First-principles data

Within r2SCAN + spin-orbit coupling + Boltzmann transport with a constant mean free path, C14 HfOs$_2$ (relaxed using the r2SCAN functional) (remark: the same calculation in r2SCAN missed its lab check) is found to have an ordinary weak-field Hall coefficient at 295 K (negative if electron-like) (field along a) of -2.78 ×10⁻¹⁰ m³/C, an ordinary weak-field Hall coefficient at 295 K (negative if electron-like) (field along c) of -3.29 ×10⁻¹⁰ m³/C and an ordinary weak-field Hall coefficient at 295 K (negative if electron-like) (averaged over directions) of -2.95 ×10⁻¹⁰ m³/C.
the gas-phase dissociative electron attachment e⁻ + ScCl2(OMe) → ScCl2⁻ + OCH3 was studied in CCSD(T)//ωB97X-D3(BJ) (remark: not checked against measurements; spin-contaminated), where its thermochemical threshold energy at 0 K equals 3.75 eV.
a reaction intermediate for the protolytic cleavage RhF$_6$ + HI → RhF$_5$I + HF (gas phase) (quartet, whose only reacting bonds are the old Rh-F and the new H-F) was studied in PBE0-D3(BJ)//ωB97X-D3(BJ) (remark: not checked against measurements), where its enthalpy at 298 K relative to the separated reactants equals -209.1 kJ/mol.
Within r2SCAN+rVV10, the reaction C5H5* → C5H4* + H* (ligand's decomposition on a metal; following CpH → C5H5* + H) on bare Rh(111) surface (cell cross-section 0.99 nm² parallel to the surface) (remark: r2SCAN+rVV10's magnetism here may be an artefact) is found to have a C-H distance at the transition state (a bond that the reaction breaks) of 1.70 Å and a lower bound on the transition state's imaginary frequency of 828 cm-1.
the gas-phase reaction RhCl(CO)2 → RhCl(CO) + CO was studied in r2SCAN-D4//PBE0-D3(BJ) (remark: not checked against measurements; spin-orbit coupling is treated only roughly), where its bond dissociation enthalpy at 298 K equals 223.0 kJ/mol.
Ta on Ba's site in tetragonal BaTiO3 (P4mm) was studied in hybrid DFT (HSE06) (remark: the perfect host is probably unstable at 0 K; this charge state isn't settled), where its distance from the Ta atom to its nearest neighbour, O (charge +3) equals 1.89 Å, its displacement of the Ta atom from the lattice site (charge +3) equals 0.98 Å, its distance from the Ta atom to its nearest neighbour, O (charge +2) equals 1.91 Å and its displacement of the Ta atom from the lattice site (charge +2) equals 0.99 Å.
A gain peak (mostly the bend of OH bonded to Si) in the infrared difference spectrum (after less before, reacting groups only, field normal to the surface, 20 cm-1 line width) of the step O-H* + SiMe3(NMe2) → O-SiMe2(NMe2)* + CH4 on amorphous SiO$_2$ with a surface OH density of 4.1 nm⁻² (cell covering 1.5 square nanometres) was studied in r2SCAN+rVV10 (remark: such values missed their lab check in r2SCAN+rVV10; one small patch, and a learned potential made the glass; noisy force constants; the product may have lower forms), where its harmonic wavenumber equals 1069 cm-1.
Within hybrid DFT (HSE06), one added water molecule (whole or as two hydroxyls) in amorphous In-Zn oxide (In:Zn = 2:1) (at a site beside a void where it rests at charge 0 as two hydroxyls, with O bonded to In at 2.19 Å, In at 2.22 Å, In at 2.29 Å, and O bonded to In at 2.14 Å, In at 2.22 Å, In at 2.50 Å) (remark: a learned potential made the glass; not checked against measurements, and a related check on crystals missed; one site in one model) is found to have an energy as two hydroxyls less that as the whole molecule of -0.32 eV.